{"compound": "L12 ScIn3", "system": "(111) surface, film thickness 7.7 Å", "method": "r2SCAN", "remark": "doubtful: it includes the strain energy of another functional's geometry", "surface energy σ [J m⁻²]": 0.66}
{"compound": "ZnO", "space_group": "F-43m", "system": "(110) surface, 8.2 Å film", "method": "PBE+D4", "theoretical minimum direct band gap [eV]": 1.252, "experiment": "bulk ZnO (zinc blende, F-43m): band gap = 3.27 eV"}
{"compound": "rhombohedral CuInO2", "space_group": "R3m", "system": "(11-20) surface, film thickness 5.2 Å", "method": "PBEsol", "E_vac − E_CBM [eV]": 4.59}
{"compound": "tetragonal TiNbCN", "space_group": "P4/mmm", "system": "(110) surface, film thickness 8.8 Å", "method": "PBE", "mean NN distance [Å]": 2.091, "slab thickness between the outermost nuclei [Å]": 6.795, "shortest interatomic distance [Å]": 1.994}
{"compound": "cubic TiSi", "space_group": "Fm-3m", "system": "(110) surface, film thickness 10.7 Å", "method": "rev-vdW-DF2", "density of electronic states g(E) within roughly 0.2 eV on either side of the Fermi level [states/eV per atom]": 0.795}
{"compound": "orthorhombic HfZrSn2S8", "space_group": "C222", "method": "MS2", "remark": "doubtful: it includes the strain energy of another functional's geometry", "ΔHf [eV atom⁻¹]": -0.90}
{"compound": "cubic VFeSb", "space_group": "F-43m", "method": "SevenNet-0 (machine-learned potential)", "polycrystalline longitudinal elastic wave velocity vl [km/s]": 4.299, "speed of sound (shear waves, polycrystal) [km/s]": 1.466, "Debye temperature (elastic) [K]": 195.1}
{"compound": "tetragonal Fe3Co2Ni3", "space_group": "P-4m2", "method": "PBE", "density of electronic states g(E) within roughly 0.4 eV on either side of the Fermi level [states/eV per atom]": 0.913, "spin polarisation in the vicinity of the Fermi level [%]": -42.80, "largest local magnetic moment (spin contribution) [μB]": 2.601}
{"compound": "Na3As-type Na3P", "system": "(0001) surface, film thickness 4.4 Å", "method": "HSE03", "theoretical electronic band gap [eV]": 0.79}
{"compound": "zinc-blende ZnSe", "space_group": "F-43m", "system": "(110) surface, 10.0 Å film", "method": "HSE06@PBE", "theoretical electronic band gap [eV]": 2.77, "experiment": "bulk ZnSe (sphalerite, F-43m): band gap = 2.58 eV (at Γ)"}
{"compound": "tetragonal RhTaO4", "space_group": "I4_1md", "system": "(110) surface, film thickness 9.5 Å", "method": "r2SCAN", "E_vac − E_CBM [eV]": 5.96}
{"compound": "monoclinic CoNi2", "space_group": "C2/m", "system": "(100) surface, film thickness 18.0 Å", "method": "PET-OMat-S (machine-learned potential)", "surface energy σ [J m⁻²]": 2.16}
{"compound": "Sn3SiSSe7", "space_group": "P1", "method": "PBEsol", "remark": "doubtful", "hole effective mass (harmonic mean over directions) [mₑ]": 0.646}
{"compound": "trigonal Na3Sc3Ag6AsP5", "space_group": "P3", "method": "PBE", "density [g/cm3]": 5.331, "mean NN distance [Å]": 2.672, "unit-cell edge length a [Å]": 6.821, "unit-cell edge length c [Å]": 8.355, "mean As–neighbor distance (9 nearest neighbors) [Å]": 2.859, "mean P–neighbor distance (9 nearest neighbors) [Å]": 2.788}
{"compound": "TaNbN2", "space_group": "P-6m2", "system": "(11-20) surface, 5.9 Å film", "method": "r2SCAN", "WF [eV]": 4.32}
{"compound": "NiSi2", "space_group": "Fm-3m", "system": "(111) surface, 6.3 Å film", "method": "PBE", "surface energy σ [J m⁻²]": 1.03}
{"compound": "hexagonal MoPI", "space_group": "P6_3mc", "system": "Te_I, 1/8 substitution", "method": "rev-vdW-DF2", "density of electronic states g(E) within roughly 0.4 eV on either side of the Fermi level [states/eV per atom]": 0.283}
{"compound": "rhombohedral TiAl4", "space_group": "R-3m", "system": "(11-20) surface, film thickness 8.8 Å", "method": "PET-OMAD-S (machine-learned potential)", "surface energy σ [J m⁻²]": 1.38}
{"compound": "monoclinic In3AlGa2Sb6", "space_group": "C2", "method": "PBEsol", "atomic volume [Å³ per atom]": 31.7}
{"compound": "trigonal GaAlP2", "space_group": "P3m1", "system": "Vac_Al^{0} (site 3 of 3), supercell of 36 atoms", "method": "PBE", "largest local magnetic moment (spin contribution) [μB]": 0.206}
{"compound": "elpasolite-type Cs2AgInF6", "system": "(110) surface, film thickness 9.6 Å", "method": "LDA", "ionisation energy [eV]": 6.33}
{"compound": "CdHgSSe", "space_group": "R3m", "method": "PET-OMAD-S (machine-learned potential)", "atomic volume [Å³ per atom]": 26.7}
{"compound": "monoclinic SnGeBi4S8", "space_group": "C2/m", "system": "two-dimensional crystal, number of layers: 1", "method": "LDA", "ionisation energy [eV]": 6.40}
{"compound": "tetragonal Pb5SeTe4", "space_group": "I4/mmm", "system": "(110) surface, film thickness 12.8 Å", "method": "PBEsol", "theoretical minimum direct band gap [eV]": 0.882}
{"compound": "tetragonal Al5P3Sb2", "space_group": "I-4m2", "method": "PBEsol", "speed of sound (shear waves, polycrystal) [km/s]": 3.343, "Debye temperature (elastic) [K]": 386.1}
{"compound": "monoclinic YGaAl4N6", "space_group": "Cm", "system": "Si_Al (site 2 of 4), 1/8 substitution", "method": "PBE", "unit-cell edge length a [Å]": 17.28, "length of lattice vector b [Å]": 3.219, "unit-cell edge length c [Å]": 5.139, "doped-site bond distance d_avg, averaged over the 4 nearest neighbours [Å]": 1.834, "per-atom volume change ΔV/V0 [%]": -0.314}
{"compound": "orthorhombic W2CuAl5", "space_group": "Cmmm", "system": "Cr_W (next to 12 Al), 25% Cr-doped, under +1.6% (110) epitaxial strain", "method": "r2SCAN", "density of electronic states g(E) within roughly 0.4 eV on either side of the Fermi level [states/eV per atom]": 0.288, "spin polarisation in the vicinity of the Fermi level [%]": -6.96, "cell spin magnetic moment [μB]": 2.293, "largest local magnetic moment (spin contribution) [μB]": 2.737}
{"compound": "TiGe2O6", "space_group": "C2/c", "system": "(001) surface, 10.5 Å film", "method": "PBEsol", "remark": "doubtful: the result may have an error that comes from the set-up or the analysis", "ionisation energy [eV]": 7.37}
{"compound": "SnCSi10", "space_group": "Pm", "method": "PBE", "density [g/cm3]": 2.934, "mean NN distance [Å]": 2.236, "mean Sn–neighbor distance (4 nearest neighbors) [Å]": 2.579, "mean C–neighbor distance (4 nearest neighbors) [Å]": 2.039}
{"compound": "orthorhombic W5Mo", "space_group": "Cmmm", "system": "(010) surface, film thickness 4.5 Å", "method": "PBE", "WF [eV]": 4.57}
{"compound": "NaI", "system": "thin film exposing the (110) face, thickness of about 11 Å, with substitution of the outermost Na by Ag", "method": "PBE+D3(BJ)", "ionisation energy [eV]": 6.22}
{"compound": "rocksalt MgO", "system": "F_i^{0}, supercell of 54 atoms", "method": "r2SCAN", "cell spin magnetic moment [μB]": 1, "largest local magnetic moment (spin contribution) [μB]": 0.636}